Computed values

The reaction Si2H5* + H* → SiH2* + SiH4(g) (elimination from an adsorbed fragment; the group's SiH3 leaves with the other site's H, and its Si atom bonds to that site) at neighbouring atoms of two dimers in one row (Ge-Si2H5 and Ge-H) on Ge(001)-(2×1):H surface, apart from the reacting sites (surface cell area 2.56 nm²) was studied in HSE06-D3(BJ)//r2SCAN+rVV10 with a ωB97M-V cluster correction (remark: not checked against measurements), where its reaction energy to the separated products equals 1.14 eV, its pre-desorption reaction energy (to adsorbed products) equals 0.89 eV and its desorption energy E_des (gaseous product) equals 0.25 eV.
Within optB88-vdW//rev-vdW-DF2, SiIOC(CH3)(CHC(CH3)(O))* → SiOC(CH3)(CHC(CH3)(O))* + I* on Sc/Si-terminated ScSi(010) (axes c < a < b) (remark: not checked against measurements) is found to have a ΔrE for separately adsorbed species of -0.91 eV.
Within HSE06-D3(BJ)//r2SCAN+rVV10 with a ωB97M-V cluster correction, the etch step (*N)2(*NH)Si(CF3) + HF(g) + H2O(g) → (*N)2SiF(CF3) + *NH2 + H2O(g) (HF breaking the Si-N back bond (to *NH), with H2O as the proton's relay) on β-Si3N4(0001) slab capped with 6.0 NH2/nm² and 6.0 NH/nm² (1.50 nm² supercell) (remark: not checked against measurements; the path runs on past a lower adduct) is found to have an E(separated products) − E(separated reactants) of 1.31 eV, a reaction energy before product desorption (relative to isolated reactants) of 0.94 eV and a desorption energy E_des of the volatile product of 0.37 eV.
Within ωB97M-V//r2SCAN+rVV10, the etch step (*O)3Si(OH) + HF(g) → (*O)2SiF(OH) + *OH (HF breaking the Si-O back bond, with a neighbouring group of the surface as the proton's relay) on amorphous SiO2 surface with an OH density of 4.1 nm⁻² (starting geometry around one Si atom: Si-O bonds of 1.60, 1.63, 1.64 and 1.64 Å, in a cell of 1.45 nm²) (remark: not checked against measurements; one patch of a glass that a learned potential made; one site of one small amorphous model; the surface is metastable, as it has a lower form) is found to have a reaction energy ΔEr from the isolated reactants to the product of 0.10 eV and a reaction energy from the separated reactants to the product, at the best site found of -1.64 eV.
the reaction SiCl2F* → SiClF* + Cl* on Si/Ti-terminated C54-TiSi2(131) (axes a < b < c) was studied in optB88-vdW//rev-vdW-DF2 (remark: not checked against measurements), where its ΔrE for separately adsorbed species equals -0.75 eV.
the surface reaction AlCl3_ads → AlCl2_ads + Cl_ads on Ir(111) with 4.8 × 10¹⁴ cm⁻² of preadsorbed AlCl (1.03 nm² surface supercell) was studied in RPBE//rev-vdW-DF2 (remark: this method puts whole depositions too far uphill; an adsorbed state may be short-lived), where its ΔrE for separately adsorbed species equals 0.09 eV.
Within optB88-vdW//rev-vdW-DF2, the reaction SiH3Cl* → SiH3* + Cl* on Si-terminated MnP-type RhSi(011) (axes b < a < c) precovered with 8.8 Cl per nm² (1.58 nm² cell) (remark: not checked against measurements) is found to have a ΔrE for separately adsorbed species of -0.04 eV.
Within PBE0-D3(BJ) on r2SCAN+rVV10 geometries, the reaction Hf-O + NH3 → Hf-NH2 + H-O of one molecule with one Hf-O bond in a-Hf2Si2O5N2 (one site picked for a low TS, d(Hf–O) = 2.24 Å, CN(attacked Hf) = 6 O, CN(leaving O) = 1 Si + 2 Hf, angles to the bond at O = 98°, 142°) (remark: the same calculation in r2SCAN+rVV10 missed its lab check on reaction energies; a learned potential made the glass; other bonds change too; the search is unsure in glasses with a metal; includes a lasting rearrangement of the glass) is found to have a reaction energy relative to the gas-phase molecule and the pristine glass (negative = exothermic) of -0.48 eV.